At the r²SCAN on HSE06 geometries level, Cr on Ti's site in rutile TiO2 [P42/mnm] (charge +1, spin 1/2, about C1 symmetry) shows a total spin population on the Cr atoms of 1.10 electrons, a total spin population on the O atoms of -0.15 electrons and a total spin population on the Ti atoms of 0.06 electrons.